Computed values

According to r2SCAN-L, trigonal HfTiAsSb (space group P3m1) (P3m1 order with 12% unlike pairs) (remark: doubtful: it includes the strain energy of another functional's geometry) has an enthalpy of formation of -0.72 eV/atom.